Task: estimate the PET-MAD-S 1.6 (machine-learned potential) result for Y2SbTe in R3m, rhombohedral.
Answer: stiffness matrix element C44 38.82 GPa, Hill-averaged Poisson ratio 0.270, longitudinal wave speed c_L in a polycrystal 4.136 km/s, transverse wave speed c_T in a polycrystalline solid 2.321 km/s and Θ_D (elastic) 247.1 K

Q: What does PET-OMAD-S (machine-learned potential) give for Ga5P2As3 in I-4m2?
A: The arithmetic mean of the Voigt and Reuss shear moduli is 40.02 GPa, the E_Hill is 100.6 GPa, the stiffness matrix element C11 is 130.2 GPa, the stiffness matrix element C12 is 26.35 GPa, the stiffness matrix element C13 is 51.15 GPa and the stiffness matrix element C33 is 103.4 GPa.

Task: estimate the r2SCAN meta-GGA result for WMoRhCu in Pmmm, orthorhombic (remark: without LO-TO splitting).
Answer: maximum zone-center phonon frequency (no LO-TO splitting) 234 cm⁻¹

Q: What does r2SCAN+D3(BJ) give for AlSCl in P3m1, trigonal (uniaxial strain ε = +1.5% along [1-100])?
A: The elastic strain energy is 1.380 meV per atom and the uniaxial stress (tension positive) is 1.272 GPa.

Q: What does GAM give for ordered ZnS0.6Te0.4 in R3m, rhombohedral?
A: The electron effective mass m* is 0.13 mₑ.

Task: estimate the MACE-MPA-0 (machine-learned potential) result for Y2MnRe3Al4C2 in Fmmm, orthorhombic.
Answer: bulk modulus K 171 GPa

Q: What does r2SCAN+SOC give for Pd3In in Pm-3m, cubic ((111) plane strained biaxially by +0.75%)?
A: The density of states N(E) averaged over approximately E_F ± 0.2 eV is 0.724 states/eV per atom, the average band velocity magnitude at E_F is 3.824 10⁵ m/s, the elastic strain energy is 1.427 meV per atom and the avg. in-plane stress (+ = tension) is 1.862 GPa.

Task: estimate the SevenNet-0 (machine-learned potential) result for BaSrMgWO6 in F-43m, cubic (P = 7.5 GPa).
Answer: atomic volume 12.7 A^3/atom

Q: What does GGA-PBEsol give for ordered Si0.5Ge0.5O2 in I41md, tetragonal?
A: The atomic volume is 8.6 A^3/atom.

Q: What does optB88-vdW give for ordered InAs0.4Sb0.6 in R3m, rhombohedral (remark: doubtful: it includes the strain energy of another functional's geometry)?
A: The ΔH_f is -0.11 eV/atom.

Q: What does r2SCAN+D3(BJ) give for AlB2-type scandium diboride in P6/mmm, hexagonal?
A: The density of states N(E) averaged over approximately E_F ± 0.4 eV is 0.271 states/eV per atom, the ħω_p (directional average) is 5.612 eV, the ab-plane unscreened plasma frequency is 5.740 eV, the ħω_p,c is 5.348 eV, the orientation-averaged ρλ product is 10.50 10⁻¹⁶ Ω m² and the bulk resistivity × MFP, basal plane is 9.878 10⁻¹⁶ Ω m².

Task: estimate the PET-OMat-S+D3(BJ) (machine-learned potential) result for Cu2HgGeS2Se2 in C2.
Answer: arithmetic mean of the Voigt and Reuss shear moduli 22.88 GPa, E_Hill 61.73 GPa, Hill-averaged Poisson ratio 0.349, longitudinal wave speed c_L in a polycrystal 4.022 km/s, transverse wave speed c_T in a polycrystalline solid 1.938 km/s and Θ_D (elastic) 234.3 K

Q: What does PET-MAD-S 1.6 (machine-learned potential) give for K4H3Br in Pmmm, orthorhombic?
A: The atomic volume is 27.1 A^3/atom.

Task: estimate the HSE06 hybrid DFT result for SrGeNb2O8 in C2/m, monoclinic ((001) plane strained biaxially by -1%).
Answer: longest Ge bond length in the first coordination shell 1.901 Å and strain perpendicular to the (001) plane 0.744 %

Q: What does r2SCAN meta-GGA give for orthorhombic tungsten diphosphide (+6.75% [010]/[100] shear strain)?
A: The density of states N(E) averaged over approximately E_F ± 0.2 eV is 0.166 states/eV per atom, the ħω_p (directional average) is 2.302 eV, the orientation-averaged ρλ product is 42.91 10⁻¹⁶ Ω m², the elastic strain energy is 28.64 meV per atom and the shear stress is 9.130 GPa.

Q: What does r2SCAN meta-GGA give for Ti3Ga in Pmmn, orthorhombic?
A: The unit-cell parameter a is 4.626 Å, the cell length b is 5.476 Å, the cell length c is 5.125 Å, the ρ_calc is 5.457 g/cc and the mean nearest-neighbor separation is 2.723 Å.

Task: estimate the HSE06 hybrid DFT result for Ti4MoCu3 in P4mm, tetragonal.
Answer: stiffness matrix element C33 190.7 GPa, stiffness matrix element C44 68.46 GPa, Hill-averaged Poisson ratio 0.339, longitudinal wave speed c_L in a polycrystal 5.611 km/s, transverse wave speed c_T in a polycrystalline solid 2.768 km/s and Θ_D (elastic) 378.0 K

Q: What does WC give for Al2RuGa3 in R-3m, rhombohedral?
A: The density of states N(E) averaged over approximately E_F ± 0.2 eV is 0.496 states/eV per atom.

Task: estimate the vdW-DF3-opt2 result for SrSnZnSb2 in Cmc21, orthorhombic.
Answer: density of states N(E) averaged over approximately E_F ± 0.2 eV 0.158 states/eV per atom

Task: estimate the r2SCAN meta-GGA result for Ti3InN in Pm-3m (+1% biaxial strain in the (001) plane).
Answer: ρ_calc 6.184 g/cc, mean nearest-neighbor separation 2.254 Å, smallest first-neighbour distance of nitrogen 2.051 Å, longest N bond length in the first coordination shell 2.111 Å and strain perpendicular to the (001) plane -1.881 %
In the lab, unstrained Ti3InN (cubic, Pm-3m) shows a density of 6.15 g/cm³ (X-ray density).

Task: estimate the r2SCAN meta-GGA result for RuPdAl2 in P4/mmm, tetragonal.
Answer: density of states N(E) averaged over approximately E_F ± 0.4 eV 0.236 states/eV per atom, arithmetic mean of the Voigt and Reuss shear moduli 113.0 GPa, E_Hill 285.8 GPa, highest zone-center phonon frequency of the computed cell 341.8 cm⁻¹, Hill-averaged Poisson ratio 0.265 and longitudinal wave speed c_L in a polycrystal 6.638 km/s

Task: estimate the evGW0@r2SCAN result for Ti2Si3C5 in P3m1, trigonal (with the lattice vectors of W2Si3C5).
Answer: calculated smallest direct gap 1.067 eV

Q: What does GGA-PBEsol give for InGaAlVAs4 in Pm, monoclinic (uniaxial strain ε = +2.4% along [100])?
A: The atomic volume is 24.1 A^3/atom.

Q: What does PET-OMAD-S (machine-learned potential) give for VW in Fd-3m?
A: The lowest zone-center optical phonon frequency (negative if imaginary) is 181.7 cm⁻¹.

Task: estimate the PET-MAD-S 1.6 (machine-learned potential) result for ordered Hf0.5Zr0.5TaSi in Cm, monoclinic.
Answer: atomic volume 17.3 A^3/atom

Task: estimate the rigid-ion Morse (force field) result for Ba3NiO4 in R-3c, rhombohedral (uniaxial strain ε = -1.2% along [11-20]).
Answer: atomic volume 18.8 A^3/atom

Task: estimate the BEEF-vdW result for Al4ZrTiO10 in Amm2.
Answer: electron effective mass m* 4.05 mₑ

Q: What does GGA-PBEsol give for GdTeF in P4/nmm?
A: The magnetic moment is 2.33 μB/atom.

Task: estimate the GGA-PBEsol result for Pb3HgSeTe3 in Amm2, orthorhombic (remark: without LO-TO splitting).
Answer: maximum zone-center phonon frequency (no LO-TO splitting) 142 cm⁻¹

Q: What does PET-MAD-S 1.6+D3(BJ) (machine-learned potential) give for AgAuIn2Te4 in Fmm2?
A: The bulk modulus K is 21 GPa.

Q: What does optB88-vdW give for HfNbV2C4 in P2/m, monoclinic (remark: doubtful: it includes the strain energy of another functional's geometry)?
A: The ΔH_f is -0.69 eV/atom.

Task: estimate the DFT-LDA result for Pd2AuIn in P4/mmm, tetragonal.
Answer: lowest zone-center optical phonon frequency (negative if imaginary) 101.5 cm⁻¹